PBEsol run on yttrium–gadolinium co-doped tetragonal ZrO2 (P42/nmc), on 3.12% and 3.12% of cation sites respectively, with 1.56% of O sites vacant as compensation, fully relaxed Zr30YGdO63 supercell, one special quasi-random structure (remark: the same calculation in r2SCAN+rVV10 missed its lab check) finished: average clamped static dielectric constant = 43.6, lowest principal low-frequency permittivity at constant strain, electronic plus ionic = 22.7, intermediate principal static dielectric constant at constant strain = 53.1, greatest principal value of the static relative permittivity tensor at zero strain change = 55.0
PBEsol run on t-HfO2 (space group P42/nmc) with 1.56% of the anion sites occupied by Se, Hf32O63Se supercell, cell shape and volume relaxed to zero stress (remark: the same calculation in r2SCAN+rVV10 missed its lab check; the tetragonal cell is distorted, and is tetragonal only on average; the cell is held, and may deform if free) finished: average clamped static dielectric constant = 26.9, lowest principal low-frequency permittivity at constant strain, electronic plus ionic = 17.4, intermediate principal static dielectric constant at constant strain = 27.5, greatest principal value of the static relative permittivity tensor at zero strain change = 36.0
r2SCAN+rVV10 with PBEsol's Born charges and ε∞ run on perovskite SrTiO3 with 1 Ba for Sr and 1 Zr for Ti in 8 formula units, one quasi-random cell, stress-free, space group R3, pseudocubic axes a ≤ b ≤ c, single domain at 0 K and fixed strain (remark: this method missed its lab check; the cell is polar, so this may be a frozen ferroelectric's response; omits the quantum motion that keeps real SrTiO3 non-polar) finished: average static dielectric constant = 90.2, zero-frequency relative permittivity along a = 90.2, zero-frequency dielectric constant for E ∥ b = 90.2, c-axis static dielectric constant = 90.2
LDA run on a (001) superlattice of perovskite SrTiO3 and SrZrO3, 2 and 2 cation planes in turn, stress-free, space group Pmc21, pseudocubic axes a ≤ b, single domain at 0 K and fixed strain (remark: the same calculation in r2SCAN+rVV10 missed its lab check; the cell is polar, so this may be a frozen ferroelectric's response; omits the quantum motion that keeps real SrTiO3 non-polar) finished: average static dielectric constant = 43.4, cross-plane static dielectric constant κ = 53.6, zero-frequency relative permittivity along a = 38.3, zero-frequency dielectric constant for E ∥ b = 38.3, c-axis static dielectric constant = 53.6
PBEsol run on 16-formula-unit anatase TiO2 cell containing 1 Sc_Ti and 1 Cl_O, lowest-energy arrangement found, relaxed stress-free, SG Pm, a ≤ b per the ideal anatase lattice, single domain at 0 K with strain fixed (remark: the same calculation in r2SCAN+rVV10 missed its lab check; the cell is polar, so this may be a frozen ferroelectric's response) finished: average static dielectric constant = 58.3, zero-frequency relative permittivity along a = 67.7, zero-frequency dielectric constant for E ∥ b = 79.7, c-axis static dielectric constant = 27.5
PBEsol run on P21/c monoclinic phase of Hf0.75Zr0.25O2 with Gd dopants at 6.25% of cation sites and charge-neutralizing O vacancies at 1.56% of sites, fully relaxed Hf23Zr7Gd2O63 supercell, one special quasi-random structure finished: average clamped static dielectric constant = 18.6, lowest principal low-frequency permittivity at constant strain, electronic plus ionic = 15.7, intermediate principal static dielectric constant at constant strain = 19.1, greatest principal value of the static relative permittivity tensor at zero strain change = 20.9
HSE06 run on cation-codoped polar orthorhombic Hf0.5Zr0.5O2 containing Ca (3.12% of cation sites) and Ta (6.25% of cation sites), fully relaxed Zr15Hf14Ta2CaO64 supercell, one special quasi-random structure finished: average clamped static dielectric constant = 23.3, long-axis (a) static dielectric constant, strain-clamped = 20.2, ε22^S (static) = 25.5, εc at fixed strain (static, polar axis) = 24.2
LDA run on anatase TiO2 supercell of 16 formula units with 2 In and 1 Mo substituting for Ti, lowest-energy configuration in the search, zero-stress geometry, symmetry P-4m2, a ≤ b along the parent anatase axes, single-domain crystal at constant strain, 0 K (remark: the same calculation in r2SCAN+rVV10 missed its lab check; a very soft mode makes the permittivity uncertain along one axis; functionals disagree over twofold along one direction; functionals disagree on whether it's polar) finished: average static dielectric constant = 256, zero-frequency relative permittivity along a = 373, zero-frequency dielectric constant for E ∥ b = 373, c-axis static dielectric constant = 22.6